{"compound": "beta-gallium(III) oxide", "system": "Bi dopant on a Ga site, charge +1, spin 1/2, on the Ga site with 6 O at a mean 2.00 Å, about Cs symmetry, nucleus: Ga with 4 O at 1.81 to 1.85 Å, 3.44 Å from the atom with the most spin, mean of 2 alike", "method": "DFT-HSE06", "remark": "the isotropic part lacks core polarization", "isotropic hyperfine parameter a(⁶⁹Ga) [MHz]": 13.8, "⁶⁹Ga anisotropic hyperfine parameter b (A∥ = a + 2b) [MHz]": 2.02}
{"compound": "gas-phase dissociative ionization of NbCl5(thf) forming the NbCl5⁺ ion and neutral tetrahydrofuran plus 2 e⁻", "system": "thf: tetrahydrofuran", "method": "r²SCAN-D4//ωB97X-D3(BJ)", "remark": "not checked against measurements", "thermochemical reaction threshold ΔE(0 K) [eV]": 10.95}
{"compound": "antiparallel bilayer of H-WTe2 on HfS2 in AbC AcA stacking", "system": "sites lettered from the bottom, anions in capitals, strained to a common lattice", "method": "rev-vdW-DF2", "remark": "not checked against measurements; rough, as the gap is nearly or fully closed", "electrostatic potential step Δφ across the slab (vacuum above minus below) [mV]": 446.7, "rigid-layer shear (C) mode frequency [cm^-1]": 16.2, "interlayer breathing mode frequency in the rigid-layer approximation [cm^-1]": 29.1}
{"compound": "C on O's site with added H near the interface of amorphous SiO2 on amorphous InGaZnO4 (model 2)", "system": "6.6 Å into the amorphous InGaZnO4 from interface 1", "method": "DFT-HSE06", "remark": "one site in one model; includes a wider rearrangement of the stack; an unsure charge correction; a nearby site is lower; a lower state of another sort isn't counted; its depth differs with its charge; not checked against measurements", "H binding energy at fixed charge state q = +3 (free-atom reference, positive = bound) [eV]": 0.65}
{"compound": "argutite (germania)", "system": "Si dopant on a Ge site adjacent to an Al dopant on a Ge site, charge 0, spin 1/2, about Cs symmetry, nucleus: Si with 6 O at 1.75 to 1.94 Å, part of the defect, 1.94 Å from the atom with the most spin", "method": "PBEsol on HSE06 geometries", "net unpaired spin inside the atomic Voronoi polyhedron [electrons]": -0.006}
{"compound": "α-cristobalite SiO2(101) with a single-silanol density of 4.9 nm⁻²", "system": "band of the Si-O stretch of OH bonded to Hf and Si (one mode per cell) at the reacting site after the step O-HfBr3* + H2O → O-HfBr2(OH)* + HBr (earlier: HfBr4 binds at O-H and loses Br as HBr), 1.6 nm² cell", "method": "r²SCAN+rVV10", "remark": "such values missed their lab check in r2SCAN+rVV10; the product may have lower forms", "harmonic vibrational frequency [cm^-1]": 872, "ω_harm (D in place of H) [cm^-1]": 871}
{"compound": "splitting of surface-bound AlH(CH3)2 into adsorbed Al(CH3)2 and one hydrogen adatom on the aluminum-terminated (110) face of Al3Ti precovered with 6.4 iodine atoms per square nanometer", "system": "1.4 nm² cell", "method": "rev-vdW-DF2", "remark": "the layer has a lower arrangement that the search missed; the barrier may be far too high, as the path may not begin at the reactant's lowest pose; counts from the reactant's rearranged layer; the top may be too high, as its layer is in a higher form than the reactant's", "dTS(Al-H), breaking bond [angstrom]": 2.27, "transition-state imaginary-mode wavenumber with immobile slab atoms, sign dropped [cm^-1]": 66, "q_ads(TS), net Bader charge [e]": 0.01, "zero-point energy correction to the forward activation energy [eV]": -0.06}
{"compound": "SiC", "space_group": "P63mc", "system": "N on C's site at the C core of the basal 90° Shockley partial, 4H polytype, Burgers vector 1/3⟨1-100⟩, line along ⟨11-20⟩, glide plane (0001), core structure: glide set, with the single-period reconstruction, one defect per 12.3 Å of line", "method": "DFT-r2SCAN", "distance between nitrogen and its closest atom in the bulk, charge +1 [angstrom]": 1.91, "Lowdin charge of N, bulk defect in charge state +1 [e]": -0.87}
{"compound": "α-aluminum oxide", "space_group": "R-3c, #167", "system": "Ge dopant on an Al site adjacent to a Cl dopant on an O site, charge +1, spin 1/2, about C1 symmetry, nucleus: Ge with 5 O at 1.83 to 2.21 Å and 1 Cl at 2.38 Å, part of the defect and with the most spin", "method": "PBEsol on HSE06 geometries", "remark": "this charge is never the stable one; the isotropic part lacks core polarization", "isotropic ⁷³Ge hyperfine constant [MHz]": -1368, "uniaxial part (A∥ − A_iso)/2 of the Ge-73 hyperfine tensor [MHz]": -1.63}
{"compound": "SiH2OC(CF3)(CHC(CF3)(O))_ad → hfac_ad + SiH2_ad at the iridium (100) surface", "system": "hfac: hexafluoroacetylacetonate", "method": "optB88-vdW//rev-vdW-DF2", "remark": "not checked against measurements", "reaction energy with each species adsorbed separately [eV]": -0.12}
{"compound": "a-InGaZnO (In:Ga:Zn = 1:4:1)", "system": "O atom (bonded to 2 Ga and 1 Zn; 3.07 Å from the defect) at an O vacancy (charge +2; the missing O was bonded to 1 In, 2 Ga and 1 Zn; nearest metals In at 2.4 Å, Ga at 2.5 Å, Zn at 2.7 Å, Ga at 2.8 Å and Zn at 3.2 Å)", "method": "DFT-r2SCAN", "remark": "such values missed their lab check; a learned potential made the glass; includes a lasting rearrangement of the glass", "C_Q (e²qQ/h) of ¹⁷O [MHz]": 4.70, "quadrupolar asymmetry": 0.37}
{"compound": "amorphous gallium zinc oxide with an atomic Ga:Zn ratio of 1:2", "system": "84 O atoms, defect-free, quenched sample 4", "method": "DFT-r2SCAN", "remark": "not checked against measurements; a learned potential made the glass", "mean initial-state ΔEB(O 1s) for the 15 sites with O–Zn coordination number 4 (zero at the mean of all O sites) [eV]": 0.05}
{"compound": "monoclinic zirconium dioxide", "system": "Pd dopant on a Zr site, charge -1, spin 1/2, about C1 symmetry, nucleus: O with 1 Pd at 1.97 Å and 2 Zr at 2.03 to 2.13 Å, 1.97 Å from the atom with the most spin", "method": "DFT-HSE06", "isotropic hyperfine interaction with the oxygen-17 nucleus [MHz]": -13.3, "anisotropic ¹⁷O hyperfine coupling constant b (A∥ = a + 2b) [MHz]": -3.49, "¹⁷O CQ [MHz]": -5.93, "η_EFG": 0.18, "net unpaired spin inside the atomic Voronoi polyhedron [electrons]": 0.017, "s-orbital spin population in the atom's PAW sphere [electrons]": 0.002}
{"compound": "RuCp2 adsorbed on Ru(10-15) precovered with 8.9 O per nm²", "system": "1.69 nm² cell", "method": "rev-vdW-DF2", "remark": "this method missed its lab check on clean surfaces; the layer rearranges into a higher form than its reference, and a lower one may exist; an adsorbate's ring lies on the surface, and has nearly left its metal; an adsorbed state may be short-lived; the layer has a lower arrangement that the search missed; the search may have missed a lower arrangement of the layer", "change in E_ads with respect to the pristine surface (positive = less strongly bound) [eV]": 1.15}
{"compound": "adsorbate-free MgO(100)", "system": "ordered monolayer of the thiol C8H18S (R-SH → RS* + H*, R = octyl, H* on a surface anion), 4.55 molecules per nm², 2 per cell", "method": "rev-vdW-DF2", "remark": "not checked against measurements; protons moved, so the layer isn't quite the equation's product", "reaction energy per molecule relative to the uncoated surface and gas-phase molecules (negative = favorable) [eV]": -1.17, "SAM formation energy per area vs the unfunctionalized surface and gas-phase precursor (favorable when negative) [eV/nm²]": -5.3}
{"compound": "an extra Ni atom in amorphous Y2O3", "system": "charge +2, Fermi level at mid-gap, mean over cells' lowest sites", "method": "DD-PBE0 on r²SCAN geometries", "remark": "not checked against measurements; a learned potential made the glass; the glass settled further in some cells", "solution energy relative to a free Ni atom [eV]": -3.23}
{"compound": "isolated Pt adatom on Ta(110) under 3% biaxial tensile strain", "method": "r²SCAN+rVV10", "remark": "not checked against measurements; the program warned about an electronic state", "lowest hopping diffusion barrier [eV]": 0.700}
{"compound": "Ni2Al3", "space_group": "P-3m1, #164", "system": "one I atom captured by the Ni monovacancy, I next to 4 Ni and 5 Al, one Al atom moved from its own site to a site of Ni, including the vacancy's formation, I taken from HI with release of H2, removed Ni referred to the pure element", "method": "DFT-r2SCAN", "remark": "not checked against measurements", "solution energy E_sol excluding zero-point energy [eV]": 5.31, "zero-point-corrected energy of solution ΔE_sol [eV]": 5.33}
{"compound": "the gas-phase protolysis RuH(O)F3 + H2 → RuH2(O)F2 + HF", "method": "ωB97X-D3(BJ)", "remark": "a species has a lower, rearranged form", "ΔrS(298 K, 1 bar) [J/(mol K)]": 26.1, "reaction zero-point energy change ΔE_ZPE [kJ/mol]": 10.9}
{"compound": "the reaction Ni(Me-amd)2* → Ni(Me-amd)* + Me-amd* on Al/Ni-terminated NiAl(110) precovered with 4.9 CN per nm²", "system": "1.64 nm² cell, Me-amd: N,N'-dimethylacetamidinate", "method": "harmonic transition-state theory on r²SCAN+rVV10//rev-vdW-DF2", "remark": "the same calculation in rev-vdW-DF2 missed its lab check on clean surfaces' barriers; the saddle has no imaginary mode on a rigid slab; the barrier may be too low, as DFT didn't follow the whole path", "200 °C forward rate constant, log10(k/s⁻¹)": 4.9, "300 °C forward rate constant, log10(k/s⁻¹)": 6.3, "400 °C forward rate constant, log10(k/s⁻¹)": 7.3, "base-10 logarithm of the reaction probability per incident gas molecule at 300 °C, if not blocked by the layer": 0.0}
{"compound": "SnO2 (P42/mnm) with I on 3.12% of the O sites (1.7×10²¹ cm⁻³)", "system": "periodic array of neutral dopants, at the undoped r2SCAN lattice, site symmetry m, no spin-orbit coupling", "method": "HSE06 on r²SCAN geometries", "remark": "not checked against measurements", "calculated bandgap of the undoped material [eV]": 2.827}
{"compound": "gas-phase reaction Mo(CO)5(NCMe) → Mo(CO)5 + MeCN", "system": "NCMe: acetonitrile", "method": "a collision-limit estimate on PBE0-D3(BJ)", "remark": "not checked against measurements", "log10 of the upper limit to the high-pressure-limit rate constant (s⁻¹) at 200 °C": 3.6, "log10 of the upper limit to the high-pressure-limit rate constant (s⁻¹) at 300 °C": 6.1, "log10 of the upper limit to the high-pressure-limit rate constant (s⁻¹) at 400 °C": 7.8}
{"compound": "one substitutional Ir at a first-layer N site on TiN(100)", "system": "Ir relaxes off the site", "method": "r²SCAN+rVV10 on rescaled rev-vdW-DF2 geometries", "remark": "the same calculation in rev-vdW-DF2 missed its lab check on pure metals; run without spin, though it may be magnetic", "E_f(Ir_N) with μ_Ir from bulk Ir and μ_N = E(NH3, g) − 3/2 E(H2) [eV]": 2.71, "E_seg (vs. equivalent site 4.3 Å deep, negative when this site is preferred) [eV]": -4.57}
{"compound": "NbOI2-type TiOI2 monolayer", "system": "relaxed from a polar start", "method": "DFT-PBEsol", "remark": "not checked against measurements; rough, as the gap is nearly or fully closed", "vertical distance between the topmost and bottommost atoms [angstrom]": 3.97, "metal–metal dimerization (long minus short M–M distance across the halogen bridges) [angstrom]": 0.000}